Simulation summary

Experimentally, As2Se5 (amorphous, glass) has a refractive index of 2.653 (at 5000 nm). At the r²SCAN and r²SCAN+rVV10 level, As2Se5 (Fdd2) shows a refractive indices for light polarised (along a) of 2.651, a refractive indices for light polarised (along b) of 2.465 and a refractive indices for light polarised (along c) of 2.455.
According to r²SCAN and r²SCAN+rVV10, TiP2Se6 (R3, no. 146) has a refractive indices for light polarised (across c) of 3.218 and a refractive indices for light polarised (along c) of 2.488.